DFT results

Within r2SCAN molecular dynamics, the recoil ejection of Sr from the surface of bare tetragonal SrTiO3(001), TiO2-ended (kick along the outward normal to the Sr atom, which has 12 Sr-O bonds to the surface and lies 1.85 Å below the highest atom, 1.21 nm² cell at 0 K, one trajectory after a recoil of 21.69 eV) is found to have a potential energy gain after 61.48 fs of 5.68 eV, a potential energy gain after 69.83 fs of 5.71 eV, a potential energy gain after 80.58 fs of 7.13 eV, a potential energy gain after 90.57 fs of 8.65 eV, a potential energy gain after 104.59 fs of 11.49 eV and a potential energy gain after 121.5 fs of 14.61 eV.